DFT results

SnSiS2Se2 (C2, no. 5), biaxial ε_∥ = +3%, (001) plane; CHGNet 0.3.0 (machine-learned potential); strain energy E_s: 2.716 meV per atom; average in-plane stress (σ_xx + σ_yy)/2 (tensile > 0): 0.492 GPa
MnFeNi (P3m1, no. 156), +1.8% shear, axes [0001] and [1-100]; MEAM (force field); strain energy E_s: 0.538 meV per atom; σ_shear: 0.838 GPa
Zr3GeO8 (Pmmm, no. 47), uniaxially strained by +2% along [010]; PET-MAD-S 1.6+D3(BJ) (machine-learned potential); strain energy E_s: 5.272 meV per atom; uniaxial tensile stress (negative in compression): 6.920 GPa
Ta3AlC2 MAX phase, biaxial ε_∥ = +1.2%, (10-10) plane; PET-OMat-S (machine-learned potential); strain energy E_s: 4.955 meV per atom; average in-plane stress (σ_xx + σ_yy)/2 (tensile > 0): 4.813 GPa
CdGeP2 (R3m), -1.5% biaxial strain in the (0001) plane; PET-OMat-S (machine-learned potential); strain energy E_s: 4.034 meV per atom; average in-plane stress (σ_xx + σ_yy)/2 (tensile > 0): -1.774 GPa
CdI2-type platinum(IV) oxide, biaxial ε_∥ = +3.6%, (0001) plane; PBE+D3(BJ); strain energy E_s: 38.01 meV per atom; average in-plane stress (σ_xx + σ_yy)/2 (tensile > 0): 14.15 GPa
Al3NPAs (P3m1, no. 156), biaxial ε_∥ = -1%, (0001) plane; DFT-r2SCAN; strain energy E_s: 2.370 meV per atom; average in-plane stress (σ_xx + σ_yy)/2 (tensile > 0): -2.130 GPa
SnCdSSe, ultrathin sheet, -1.6% in-plane biaxial strain; DFT (LDA); strain energy E_s: -2.378 meV per atom; average in-plane stress σ_2D (+ tensile, − compressive): 0.234 N/m
In2Ga2Sb3P (R3m), -1% biaxial strain in the (0001) plane; DFT-PBE; strain energy E_s: 1.860 meV per atom; average in-plane stress (σ_xx + σ_yy)/2 (tensile > 0): -0.915 GPa
15R-zinc(II) sulfide, under uniaxial strain of +1% in the [1-100] direction, other dimensions fixed; Stillinger-Weber (force field); strain energy E_s: 0.630 meV per atom; uniaxial tensile stress (negative in compression): 0.993 GPa
YSc (P-6m2, no. 187), biaxial ε_∥ = +2.4%, (0001) plane; PET-MAD-S 1.6 (machine-learned potential); strain energy E_s: 9.267 meV per atom; average in-plane stress (σ_xx + σ_yy)/2 (tensile > 0): 2.068 GPa
Sn3SiGe4 (P3m1, no. 156), -3.6% biaxial strain in (11-20), no Poisson relaxation; PET-OMAD-S+D3(BJ) (machine-learned potential); strain energy E_s: 30.37 meV per atom; average in-plane stress (σ_xx + σ_yy)/2 (tensile > 0): -5.399 GPa
ScCu2InO4 (C2/m, no. 12), +3% biaxial strain in (010), no Poisson relaxation; MACE-MPA-0 (machine-learned potential); strain energy E_s: 22.53 meV per atom; average in-plane stress (σ_xx + σ_yy)/2 (tensile > 0): 8.241 GPa
NbW2MoS8 (P3m1, no. 156), +1.6% biaxial strain in (0001), no Poisson relaxation; PBE+D3(BJ); strain energy E_s: 7.381 meV per atom; average in-plane stress (σ_xx + σ_yy)/2 (tensile > 0): 4.293 GPa
γ-cuprous bromide, biaxial ε_∥ = +2%, (111) plane; GFN1-xTB (tight binding); strain energy E_s: 4.304 meV per atom; average in-plane stress (σ_xx + σ_yy)/2 (tensile > 0): 1.411 GPa
Ge4Si (Imma, no. 74), biaxial ε_∥ = -3%, (001) plane; GFN1-xTB (tight binding); strain energy E_s: 15.84 meV per atom; average in-plane stress (σ_xx + σ_yy)/2 (tensile > 0): -3.638 GPa